Calculated properties

non-crystalline Ga-Zn oxide of metal composition Ga:Zn = 5:1, Ga atom (bonded to 4 O; to 5 O without the defect; 2.06 Å from the defect) at an O vacancy with one H 2.9 Å away (charge -1; as H on metal; the missing O was bonded to 3 Ga; the metals nearest to the vacant site are Ga at 1.5 Å, Ga at 1.6 Å, Ga at 2.1 Å, Ga at 3.1 Å and Ga at 3.5 Å) / r2SCAN (remark: such values missed their lab check; a learned potential made the glass; metals trap two of the electrons) / ⁷¹Ga NMR quadrupolar coupling parameter C_Q -23.8 MHz / quadrupolar asymmetry parameter ηQ 0.43
non-crystalline In-Ga oxide of metal composition In:Ga = 1:5, Ga atom (bonded to 4 O at 1.81 to 1.88 Å), pristine, quenched model 7 / HSE06 on r2SCAN geometries (remark: such values missed their lab check; a learned potential made the glass; the sign means little, as η is near 1) / ⁷¹Ga NMR quadrupolar coupling parameter C_Q -17.4 MHz
non-crystalline Ga-Zn oxide of metal composition Ga:Zn = 2:1, Ga atom (bonded to 4 O; 3.41 Å from the defect) at interstitial H (charge -1; as H on metal; nearest metals Ga at 1.5 Å, Ga at 3.3 Å, Zn at 3.3 Å, Ga at 3.3 Å and Ga at 3.4 Å) / HSE06 on r2SCAN geometries (remark: such values missed their lab check; a learned potential made the glass; usually not the lowest form at this charge; includes a lasting rearrangement of the glass; the sign means little, as η is near 1) / ⁷¹Ga NMR quadrupolar coupling parameter C_Q -22.1 MHz
a-InGaZnO (In:Ga:Zn = 2:3:1), Ga atom (bonded to 4 O; 3.88 Å from the defect) at an O vacancy with one H 2.6 Å away (charge -1; as H on metal; the missing O was bonded to 3 In; the metals nearest to the vacant site are In at 1.5 Å, In at 2.0 Å, In at 2.3 Å, Ga at 3.1 Å and Zn at 3.2 Å) / r2SCAN (remark: such values missed their lab check; a learned potential made the glass; metals trap two of the electrons, and in HSE06 such forms are almost never as stable as charge +1) / ⁷¹Ga NMR quadrupolar coupling parameter C_Q 16.1 MHz / quadrupolar asymmetry parameter ηQ 0.76
non-crystalline In-Ga oxide of metal composition In:Ga = 1:2, Ga atom (bonded to 4 O at 1.87 to 1.91 Å), pristine, quenched model 5 / r2SCAN (remark: such values missed their lab check; a learned potential made the glass) / ⁷¹Ga NMR quadrupolar coupling parameter C_Q 12.2 MHz / quadrupolar asymmetry parameter ηQ 0.62
non-crystalline Ga-Zn oxide of metal composition Ga:Zn = 1:1, Ga atom (bonded to 5 O at 1.81 to 2.15 Å), pristine, quenched model 8 / HSE06 on r2SCAN geometries (remark: such values missed their lab check; a learned potential made the glass) / ⁷¹Ga NMR quadrupolar coupling parameter C_Q 17.4 MHz
amorphous In-Ga-Zn oxide (In:Ga:Zn = 3:1:1), Ga atom (bonded to 6 O; 2.62 Å from the defect) at interstitial H (charge +1; as a hydroxyl; nearest metals Ga at 2.4 Å, In at 2.6 Å, Ga at 2.6 Å, In at 2.9 Å and In at 2.9 Å) / LAK on r2SCAN geometries (remark: such values missed their lab check; a learned potential made the glass; the sign means little, as η is near 1) / ⁷¹Ga NMR quadrupolar coupling parameter C_Q -16.5 MHz
amorphous Ga2O3, Ga atom (bonded to 4 O; 3.06 Å from the defect) at an O vacancy holding two H (charge +2; as one H on metal and a hydroxyl; the missing O was bonded to 3 Ga; nearest metals Ga at 1.8 Å, Ga at 1.9 Å, Ga at 2.3 Å, Ga at 3.0 Å and Ga at 3.7 Å) / r2SCAN (remark: such values missed their lab check; a learned potential made the glass) / ⁷¹Ga NMR quadrupolar coupling parameter C_Q -16.2 MHz / quadrupolar asymmetry parameter ηQ 0.55
non-crystalline In-Ga oxide of metal composition In:Ga = 2:1, Ga atom (bonded to 4 O; 3.22 Å from the defect) at an O vacancy with one H 4.4 Å away (charge +1; as H on metal; the missing O was bonded to 1 In and 2 Ga; the metals nearest to the vacant site are Ga at 2.1 Å, Ga at 2.5 Å, In at 2.7 Å, In at 3.1 Å and Ga at 3.2 Å) / HSE06 on r2SCAN geometries (remark: such values missed their lab check; a learned potential made the glass; the sign means little, as η is near 1) / ⁷¹Ga NMR quadrupolar coupling parameter C_Q 15.5 MHz
non-crystalline In-Ga oxide of metal composition In:Ga = 1:1, Ga atom (bonded to 5 O; 3.65 Å from the defect) at interstitial H (charge -1; as H on metal; nearest metals In at 1.8 Å, In at 2.1 Å, Ga at 2.7 Å, In at 3.2 Å and Ga at 3.4 Å) / HSE06 on r2SCAN geometries (remark: such values missed their lab check; a learned potential made the glass; usually not the lowest form at this charge; includes a lasting rearrangement of the glass) / ⁷¹Ga NMR quadrupolar coupling parameter C_Q -11.4 MHz
a-InGaZnO (In:Ga:Zn = 1:3:2), Ga atom (bonded to 4 O at 1.84 to 1.88 Å), pristine, quenched model 6 / r2SCAN (remark: such values missed their lab check; a learned potential made the glass) / ⁷¹Ga NMR quadrupolar coupling parameter C_Q -10.7 MHz / quadrupolar asymmetry parameter ηQ 0.86
a-InGaZnO (In:Ga:Zn = 1:4:1), Ga atom (bonded to 4 O at 1.83 to 1.87 Å) (the highest in coupling of 3 such), pristine, quenched model 6 / r2SCAN (remark: such values missed their lab check; a learned potential made the glass; the sign means little, as η is near 1) / ⁷¹Ga NMR quadrupolar coupling parameter C_Q 8.9 MHz / quadrupolar asymmetry parameter ηQ 0.97
melt-quenched amorphous InGaZnO4 (quench rate 3 K/ps), Ga atom (bonded to 4 O; 3.86 Å from the defect) at an O vacancy with one H 3.7 Å away (charge -1; as H on metal; the missing O was bonded to 1 In, 1 Ga and 2 Zn; the metals nearest to the vacant site are Ga at 1.2 Å, Ga at 1.7 Å, Ga at 2.8 Å, Zn at 3.0 Å and In at 3.3 Å) / HSE06 on r2SCAN geometries (remark: such values missed their lab check; a learned potential made the glass; it may ionize in a larger cell; metals trap two of the electrons, and in HSE06 such forms are almost never as stable as charge +1; the sign means little, as η is near 1) / ⁷¹Ga NMR quadrupolar coupling parameter C_Q -11.2 MHz
amorphous In-Ga-Zn oxide (In:Ga:Zn = 2:1:1), Ga atom (neighbours O at 1.83, 1.87 and 1.95 Å; H at 1.53 Å; nearest metal Zn at 2.78 Å; 1.53 Å from the defect) at an O vacancy with one H 3.1 Å away (charge -1; as H on metal; the missing O was bonded to 1 Ga and 2 Zn; the metals nearest to the vacant site are Zn at 1.6 Å, Ga at 1.6 Å, Zn at 2.2 Å, Zn at 2.6 Å and In at 3.3 Å) / LAK on r2SCAN geometries (remark: such values missed their lab check; a learned potential made the glass; the structure isn't a minimum in HSE06; it may ionize in a larger cell; metals trap two of the electrons, and in HSE06 such forms are almost never as stable as charge +1; the sign means little, as η is near 1) / ⁷¹Ga NMR quadrupolar coupling parameter C_Q 27.9 MHz / quadrupolar asymmetry parameter ηQ 0.97
amorphous In-Ga-Zn oxide (In:Ga:Zn = 1:2:1), Ga atom (bonded to 4 O; 2.68 Å from the defect) at interstitial H (charge -1; as a hydroxyl; nearest metals In at 2.6 Å, In at 2.6 Å, Ga at 2.7 Å, Ga at 2.8 Å and Ga at 3.0 Å) / r2SCAN (remark: such values missed their lab check; a learned potential made the glass; metals trap two of the electrons, and in HSE06 such forms are almost never as stable as charge +1; includes a lasting rearrangement of the glass) / ⁷¹Ga NMR quadrupolar coupling parameter C_Q 22.1 MHz / quadrupolar asymmetry parameter ηQ 0.81
a-InGaZnO (In:Ga:Zn = 3:2:1), Ga atom (neighbours O at 1.82, 1.82 and 1.86 Å; H at 1.58 Å; nearest metal In at 2.90 Å; 1.58 Å from the defect) at an O vacancy holding two H (charge 0; as two H on metals; the missing O was bonded to 2 In and 1 Ga; nearest metals Ga at 2.0 Å, In at 2.0 Å, In at 2.2 Å, Ga at 3.2 Å and Ga at 3.4 Å) / r2SCAN (remark: such values missed their lab check; a learned potential made the glass) / ⁷¹Ga NMR quadrupolar coupling parameter C_Q -4.6 MHz / quadrupolar asymmetry parameter ηQ 0.54